## Bi₂S₆Sr₅Te₂ [P-3m1, No. 164]
a photovoltaic cell's simulation (drift-diffusion, with HSE06's gap and AMSET on r2SCAN's bands) results
η_cell under solar irradiation: 2.24 %
fill factor (FF) under sunlight: 46 %
short-circuit current per unit incident power under solar illumination: 330 mA/W
V_oc under sunlight: 0.15 V